DFT results

compound & symmetry & functional & net magnetization [μ_B/atom] \\
\hline
NiPtCo$_{2}$Cu$_{2}$ & P4/mmm, tetragonal & WC & 0.67 \\